First-principles data

| Formula | Space group | Method | Result |
|---|---|---|---|
| CrRh₅Pd₂ | I4/mmm | DFT-r2SCAN | states at the Fermi level 1.05 per eV per atom |
| HfPdAu | C2/m | DFT-r2SCAN | formation energy -0.80 eV per atom |
| Ca₃RhIn | Fmmm | DFT-r2SCAN | formation energy -0.42 eV per atom |
| Zn₂In₂Sn | P4/mbm | DFT-r2SCAN | plasma frequency 8.23 eV; rms Fermi velocity 11.5 ×10⁵ m/s; resistivity times mean free path 8.86 ×10⁻¹⁶ Ω m²; lowest plasma frequency 7.85 eV; highest plasma frequency 8.42 eV; resistivity times mean free path along best axis 8.42 ×10⁻¹⁶ Ω m² |